Calculated properties

r²SCAN+rVV10 run on NaAlGeTe4 (I-4) finished: average volume per atom = 34 Å3/atom
DFT (r2SCAN) run on MgPt5Ag2 (P4/mmm) finished: average volume per atom = 16 Å3/atom
DFT (r2SCAN) run on Na2CaOs4P4 (I4/mmm) finished: average volume per atom = 17 Å3/atom
DFT (r2SCAN) run on ZrCu (P4/nmm) finished: average volume per atom = 17 Å3/atom
DFT (r2SCAN) run on Cu8ZnSi (I4/mmm) finished: average volume per atom = 12 Å3/atom
DFT (r2SCAN) run on Bi2TiO5 (Cmc2_1) finished: average volume per atom = 16 Å3/atom
DFT (r2SCAN) run on Hf3Pb2N2 (R-3m) finished: average volume per atom = 18 Å3/atom
DFT (r2SCAN) run on Ga2TiIr3O12 (Cmmm) finished: average volume per atom = 10 Å3/atom
DFT (r2SCAN) run on Sr2MgTaO5F (Cm) finished: average volume per atom = 13 Å3/atom
DFT (r2SCAN) run on RbHf6N7 (P3m1) finished: average volume per atom = 13 Å3/atom
r²SCAN+rVV10 run on Ir4Si3As2Te3 (C2) finished: average volume per atom = 19 Å3/atom
r²SCAN+rVV10 run on Cs2CuTaSe4 (P2/c) finished: average volume per atom = 32 Å3/atom
r²SCAN+rVV10 run on SbO(SO4)F (P2_1/c) finished: average volume per atom = 13 Å3/atom
DFT (r2SCAN) run on NaSiB3 (R-3m) finished: average volume per atom = 12 Å3/atom
DFT (r2SCAN) run on LaTa2O6 (C2/m) finished: average volume per atom = 14 Å3/atom
DFT (r2SCAN) run on Re3Ir11Al16 (Cmmm) finished: average volume per atom = 14 Å3/atom
DFT (r2SCAN) run on Ni4GeSi (P-6m2) finished: average volume per atom = 11 Å3/atom
r²SCAN+rVV10 run on YTeBr (Pnma) finished: average volume per atom = 32 Å3/atom
DFT-PBEsol run on Sc5Ni3 (P6_3/mcm) finished: average volume per atom = 17 Å3/atom
DFT (r2SCAN) run on BaIrSb2 (Cmcm) finished: average volume per atom = 27 Å3/atom
DFT (r2SCAN) run on Ni7Pd2B8 (C2/m) finished: average volume per atom = 9 Å3/atom
r²SCAN+rVV10 run on NaTi3VO3 (R3m) finished: average volume per atom = 12 Å3/atom
DFT (r2SCAN) run on Tl2Hf5TaSb3S18 (P321) finished: average volume per atom = 30 Å3/atom
r²SCAN+rVV10 run on KPr3C2Te3 (C2221) finished: average volume per atom = 30 Å3/atom